Calculated properties

With LC-ωPBE-D3(BJ)/SMD//B3LYP-D4 with no outer waters, we obtain for the aqueous conversion of [Ru(H2PO4)2(OH)(H2O)3] (octahedral, doublet, ligand bound by 2 phosphoryl O, protonated at phosphoryl O ×4) to [Ru(HPO4)(H2PO4)(H2O)4] (octahedral, doublet, ligand bound by 2 phosphoryl O, protonated at phosphoryl O ×3) (balanced by liquid water; ligand, in any protonation state: phosphate) (remark: not checked against measurements) a standard Gibbs free energy change at 25 °C of 7.6 kJ mol⁻¹.

With LC-ωPBE-D3(BJ)/SMD//B3LYP-D4 with no outer waters, we obtain for the aqueous conversion of [In(CN)(H2O)5]²⁺ (octahedral, singlet, ligand bound by 1 C) to [In(CN)(H2O)6]²⁺ (pentagonal bipyramidal, singlet, ligand bound by 1 C) (balanced by liquid water; ligand, in any protonation state: cyanide) (remark: not checked against measurements) a standard Gibbs free energy change at 25 °C of 24.6 kJ mol⁻¹.

Calculations on the aqueous conversion of [Cu(H2PO4)3(H2O)2]⁻ (square pyramidal, doublet, ligand bound by 3 phosphoryl O, protonated at phosphoryl O ×6) to [Cu(H2PO4)3(H2O)3]⁻ (octahedral, doublet, ligand bound by 2 phosphoryl O and 1 phosphoryl OH, protonated at coordinated phosphoryl O and phosphoryl O ×5) (balanced by liquid water; ligand, in any protonation state: phosphate) with r2SCAN-D4/SMD//B3LYP-D4 with no outer waters (remark: not checked against measurements) yield a standard Gibbs free energy change at 25 °C of 34.8 kJ mol⁻¹.

Calculations on the aqueous conversion of [Mn(C4H3O6)(H2O)3]⁻ (octahedral, sextet, ligand bound by 1 alcohol O and 2 carboxyl O, protonated at alcohol O) to [Mn(C4H4O6)(OH)(H2O)3]⁻ (octahedral, sextet, ligand bound by 2 carboxyl O, protonated at alcohol O ×2) (balanced by liquid water; ligand, in any protonation state: L-tartrate) with ωB97M-V/SMD//B3LYP-D4 with 12 explicit outer waters and a learned potential's vibrations (remark: not checked against measurements; unsure by about 10 kJ/mol) yield a standard Gibbs free energy change at 25 °C of 17.0 kJ mol⁻¹.

Calculations on the aqueous conversion of [Ba(C3H3O4)(H2O)8]⁺ (capped square antiprismatic, singlet, ligand bound by 1 carboxyl O, protonated at carboxyl O) to [Ba(C3H3O4)(H2O)6]⁺ (dodecahedral, singlet, ligand bound by 2 carboxyl O, protonated at carboxyl O) (balanced by liquid water; ligand, in any protonation state: malonate) with PBE0-D3(BJ)/SMD//B3LYP-D4 with no outer waters (remark: not checked against measurements) yield a standard Gibbs free energy change at 25 °C of -16.2 kJ mol⁻¹.

Calculations on the aqueous conversion of [Ba(H2O)9]²⁺ (tricapped trigonal prismatic, singlet) to [Ba(H2O)7]²⁺ (capped trigonal prismatic, singlet) (water gained or lost referenced to the liquid) with ωB97M-V/SMD//B3LYP-D4 with no outer waters (remark: not checked against measurements) yield a standard Gibbs free energy change at 25 °C of 2.5 kJ mol⁻¹.

Calculations on the aqueous conversion of [Bi(C2O4)2(H2O)4]⁻ (dodecahedral, singlet, ligand bound by 4 carboxyl O) to [Bi(C2O4)2(H2O)3]⁻ (capped trigonal prismatic, singlet, ligand bound by 4 carboxyl O) (balanced by liquid water; ligand, in any protonation state: oxalate) with ωB97M-V/SMD//B3LYP-D4 with 12 explicit outer waters and a learned potential's vibrations (remark: not checked against measurements; unsure by about 10 kJ/mol) yield a standard Gibbs free energy change at 25 °C of 8.0 kJ mol⁻¹.

Calculations on the aqueous conversion of [Mn(C6H5O7)(OH)(H2O)4]²⁻ (distorted octahedral, sextet, ligand bound by 1 carboxyl O, protonated at alcohol O) to [Mn(C6H5O7)(OH)(H2O)]²⁻ (trigonal bipyramidal, sextet, ligand bound by 1 alcohol OH and 2 carboxyl O, protonated at coordinated alcohol O) (balanced by liquid water; ligand, in any protonation state: citrate) with ωB97M-V/SMD//B3LYP-D4 with no outer waters (remark: not checked against measurements) yield a standard Gibbs free energy change at 25 °C of -40.5 kJ mol⁻¹.

With ωB97M-V/SMD//B3LYP-D4 with 12 explicit outer waters and a learned potential's vibrations, we obtain for the aqueous conversion of [Mn(C3H3O4)(H2O)4]⁺ (octahedral, sextet, ligand bound by 2 carboxyl O, protonated at carboxyl O) to [Mn(C3H3O4)(H2O)5]⁺ (octahedral, sextet, ligand bound by 1 carboxyl O, protonated at carboxyl O) (balanced by liquid water; ligand, in any protonation state: malonate) (remark: not checked against measurements; unsure by about 10 kJ/mol) a standard Gibbs free energy change at 25 °C of 3.0 kJ mol⁻¹.

With LC-ωPBE-D3(BJ)/SMD//B3LYP-D4 with no outer waters, we obtain for the aqueous conversion of [Co(C10H13N2O8)(H2O)]⁻ (distorted octahedral, quartet, ligand bound by 2 amine N and 3 carboxyl O, protonated at carboxyl O) to [Co(C10H13N2O8)]⁻ (octahedral, quartet, ligand bound by 2 amine N and 4 carboxyl O, protonated at carboxyl O) (balanced by liquid water; ligand, in any protonation state: ethylenediaminetetraacetate) (remark: not checked against measurements) a standard Gibbs free energy change at 25 °C of -13.5 kJ mol⁻¹.

With ωB97M-V/SMD//B3LYP-D4 with no outer waters, we obtain for the aqueous conversion of [Cd(C6H6O7)(H2O)3] (distorted octahedral, singlet, ligand bound by 1 alcohol OH and 2 carboxyl O, protonated at carboxyl O and coordinated alcohol O) to [Cd(C6H6O7)(H2O)5] (octahedral, singlet, ligand bound by 1 carboxyl O, protonated at alcohol O and carboxyl O) (balanced by liquid water; ligand, in any protonation state: citrate) (remark: not checked against measurements) a standard Gibbs free energy change at 25 °C of 18.1 kJ mol⁻¹.